Computed values

Calculations on a neutral missing silicon atom (14-fold site) in HfMoSi4 in P4/mmm (24-atom cell, from the pure elements) with PET-OMat-S (machine-learned potential) (remark: doubtful: a label or description may not fit the structure that was computed) yield a formation energy of 2.16 eV. With HSE, we obtain for a neutral missing magnesium atom (site 3 of 3) in Mg3Cd3S2Te4 in P1 (36-atom cell, from the pure elements) (remark: doubtful: it includes the strain energy of another functional's geometry) a formation energy of 4.90 eV. Calculations on a neutral missing rhodium atom in NbRhSi in Pnma (24-atom cell, from the pure elements) with r2SCAN+SOC (remark: doubtful: it includes the strain energy of another functional's geometry) yield a formation energy of 3.09 eV. With r²SCAN, we obtain for a neutral missing platinum atom (next to 4 Ni and 8 Pt) in Pt6PdNi in P4/mmm (32-atom cell, from the pure elements) (remark: doubtful: the cells may be in different spin or electronic states, so their differences needn't come from the stated change) a formation energy of 0.93 eV.